Calculated properties

* lithium calcium nitride (LiCaN) (P42/mmc): r2SCAN volume 15.3 Å³/atom